Crystal, System, Theory, Remark, Result
manganese at the coincidence-lattice interface of rhodium (111) with the (0001) face of β-phase Si3N4, "most stable site, solute coverage 1 atom per 1.56 nm², 25:3 coincidence cell, 30° rotation, Si3N4 strained 2% and 2%", r²SCAN, "an idealized interface, with no sites tried inside the Si3N4", nearest Rh neighbor distance of the Mn solute 2.62 Å; nearest N neighbor distance of the Mn solute 2.93 Å; nearest Si neighbor distance of the Mn solute 2.97 Å; QTAIM charge of the Mn solute 0.95 e; μ_Hirshfeld(Mn solute) 4.03 μ_B; Mn solute Voronoi volume 15.4 Å³
manganese at the [1-10] tilt Σ11 (113) symmetric coincidence-site-lattice grain boundary in FCC Rh, "lowest-energy site, one solute atom per 0.84 nm²", r²SCAN, -, nearest Rh neighbor distance of the Mn solute 2.50 Å; QTAIM charge of the Mn solute 0.89 e; μ_Hirshfeld(Mn solute) 3.65 μ_B; Mn solute Voronoi volume 14.0 Å³